Within LDA on r2SCAN+rVV10 geometries, an orthorhombic (Pca2_1) Hf$_{0.5}$Zr$_{0.5}$O$_2$(001) ferroelectric capacitor with Ti-terminated TiN(111) electrodes at zero bias (8 cation planes thick, ordered alloy, rock-salt TiN strained to fit the film, abrupt single-domain model, polarization counted from cubic fluorite, with 1 O removed for each outermost cation at its top interface) (remark: not checked against measurements; an energy is sensitive to spin) is found to have an energy asymmetry between the polar states, E(P$_{up}$) − E(P$_{down}$) of 0.05 J m⁻².